DFT results

HSE run on Mg4GaSn3 (P4/mmm), neutral Sn interstitial, 32-atom cell, from the pure elements (remark: doubtful: it includes the strain energy of another functional's geometry) finished: E_form = 0.93 eV
HSE run on NaTaN₂ (I4̄2d, tetragonal), (110)-oriented surface, slab thickness = 3.8 Å finished: IP = 4.51 eV
r2SCAN-L run on MoVS₂Se₂ (P6̄m2, hexagonal) finished: DOS within ~0.4 eV of EF = 0.337 states/eV per atom, degree of spin polarisation around EF = -32.17 %, largest local magnetic moment (spin contribution) = 0.931 μB
r2SCAN+rVV10 run on In3Ga2AlN6 (R3), Pb substituting for Ga (site 1 of 2), 1 in 4 finished: total magnetization of the cell = 0.906 μB, largest local magnetic moment (spin contribution) = 0.192 μB
HSE run on Ag₄Al₇ (C2/m, monoclinic), (100)-oriented surface, slab thickness = 9.1 Å finished: WF = 3.85 eV
HISS run on In₄HgSe₃ (Pmn2₁, orthorhombic) (remark: doubtful) finished: calculated minimum direct energy gap = 0.372 eV
BEEF-vdW run on Mg2Cu (Fddd), (010) surface, 4.5 Å film finished: DOS within ~0.2 eV of EF = 0.497 states/eV per atom
LDA run on TaV₄Mo₅ (P4/mmm, tetragonal), (110)-oriented surface, slab thickness = 8.7 Å (remark: doubtful) finished: DOS within ~0.2 eV of EF = 0.880 states/eV per atom
GGA-PBEsol run on In4GaAs5 (R3m), (11-20) surface, 4.2 Å film finished: γ_surf = 0.45 J m⁻²
SCAN+rVV10 run on Cd₃STe₂ (Imm2, orthorhombic) finished: calculated largest spacing between adjacent energy levels near the Fermi level = 0.784 eV, calculated energy gap between occupied and unoccupied states = 0.784 eV
HSE run on TaPd9Ga2 (P4/mmm), neutral Ta vacancy, 48-atom cell (remark: doubtful) finished: DOS within ~0.4 eV of EF = 0.354 states/eV per atom
HSE12 run on lead(IV) sulfide (PbS₂) (Pa3̄, cubic), (110)-oriented surface, slab thickness = 9.7 Å (remark: doubtful: it includes the strain energy of another functional's geometry) finished: γ_surf = 0.23 J m⁻²
mBEEF run on Cu3Au-type MgPt₃, neutral vacant Pt site (VPt), 32-site supercell, μ_Pt at the Pt-rich limit (remark: doubtful: it includes the strain energy of another functional's geometry) finished: E_form = 2.24 eV
rMS-RPBEl run on disilver trioxide (Ag₂O₃) (Fdd2, orthorhombic), Pb atom occupying an Ag lattice site (PbAg), 1 of 12 replaced (remark: doubtful: it includes the strain energy of another functional's geometry) finished: substitution energy = -1.86 eV
r²SCAN run on Nb₂Te (C2/m, monoclinic), (110)-oriented surface, slab thickness = 10.2 Å finished: WF = 3.72 eV
GGA-PBEsol run on V₃Co₇ (C2/m, monoclinic), Mn atom occupying a vanadium lattice site (Mn_V) (next to 12 Co), 1 of 9 replaced finished: lattice parameter along the a axis = 12.67 Å, lattice parameter b = 3.482 Å, lattice constant c = 4.921 Å, mean dopant-site bond length (CN = 12) = 2.463 Å, relative change in volume per atom = -0.244 %
N12 run on Tl2HgGeTe4 (I-42m), (100) surface, 4.2 Å film (remark: doubtful: it includes the strain energy of another functional's geometry) finished: γ_surf = 0.14 J m⁻²
GGA-PBEsol run on Al₃B₂As₅ (I4̄m2, tetragonal) finished: calculated largest spacing between adjacent energy levels near the Fermi level = 0.419 eV, calculated energy gap between occupied and unoccupied states = 0.419 eV
rMS-RPBEl run on ZrPS (C2/m, monoclinic), Br atom occupying a S lattice site (BrS), 1 of 10 replaced finished: DOS within ~0.4 eV of EF = 0.150 states/eV per atom
PBEsol+DMFT run on VMnIr₂ (P4/mmm, tetragonal) finished: largest long-lived d-shell local moment in the paramagnetic state = 2.065 μB, highest instantaneous on-site magnetic moment of the d electrons = 2.765 μB
r²SCAN run on Sc₈P₄Se₃S (Fmm2, orthorhombic) finished: cell volume per atom = 19.3 Å³/atom
GGA-PBEsol run on YHfSb (P4/nmm), (100) surface, 8.5 Å film finished: DOS within ~0.2 eV of EF = 1.199 states/eV per atom
r2SCAN+rVV10 run on Fe₅Co₆Si (Immm, orthorhombic), neutral vacant Co site (VCo) (14-fold site), 24-atom supercell, referenced to the pure elements finished: E_form = 1.81 eV
HISS run on NbCuTe2 (P21/m), (001) surface, 20.6 Å film (remark: doubtful: it includes the strain energy of another functional's geometry) finished: γ_surf = 0.46 J m⁻²